Computed values

HfO2 (Pca21), Ti on Hf's site next to a vacancy of O, charge +1, spin 1/2, on the O site with 4 Hf at a mean 2.18 Å, about C1 symmetry / HSE06 (remark: the electron may be partly the host's own) / summed spin population Σρ(Hf): 0.03 electrons / summed spin population Σρ(O): 0.10 electrons / summed spin population Σρ(Ti): 0.87 electrons
HfZrO4 (Pc), Mn on Hf's site, polar orthorhombic phase, Hf and Zr in alternate (001) planes, charge +1, spin 2, about C1 symmetry / HSE06 (remark: a state with opposed spins is lower; the ground state is unsure) / summed spin population Σρ(Hf): 0.00 electrons / summed spin population Σρ(Mn): 2.98 electrons / summed spin population Σρ(O): 1.01 electrons / summed spin population Σρ(Zr): 0.01 electrons
hexagonal La$_{2}$O$_{3}$, complex formed by Hf replacing La and a La-site vacancy, defect charge -1, electron spin 1/2, point symmetry ~C1 / r2SCAN on HSE06 geometries (remark: this charge is never the stable one; not fully relaxed) / summed spin population Σρ(Hf): -0.01 electrons / summed spin population Σρ(La): -0.01 electrons / summed spin population Σρ(O): 1.02 electrons